r2SCAN+rVV10 with independent particles and HSE06's gap, where absorption reaches 1 per μm predicts that Bi2AgO2I3 (P4/nmm) (gap: HSE06, wavelength: 589, thickness: 500) (remark: 1.26 eV above the gap) has an absorption onset (α = 1 μm⁻¹) of 2.64 eV. r2SCAN+rVV10 with independent particles and HSE06's gap, where absorption reaches 1 per μm predicts that Pt3Pd4Na2S8 (Immm) (gap: HSE06, wavelength: 2000, thickness: 500) (remark: by direct transitions alone, 0.47 eV above the indirect gap) has an absorption onset (α = 1 μm⁻¹) of 1.68 eV.